Simulation summary

Crystal & Space group & Case & Functional & Remark & Result \\
\hline
InGaZnO4 & P2/m & Si on Ga's site next to interstitial F, Ga and Zn ordered in rows, charge +1, spin 1/2, about C1 symmetry, nucleus: Si with 4 O at 1.64 to 1.68 Å, part of the defect, 4.23 Å from the atom with the most spin & PBEsol on HSE06 geometries & a lower, rearranged state exists & Voronoi spin population of the atom 0.000 electrons \\
amorphous phase of In-Ga-Zn-O with 2:2:1 cation stoichiometry & - & O atom (bonded to 2 In and 1 Ga at 1.90 to 2.15 Å), no defects, quench #2 & r²SCAN with semicore states & such values missed their lab check; a learned potential made the glass & oxygen-17 quadrupolar coupling C_Q 4.70 MHz \\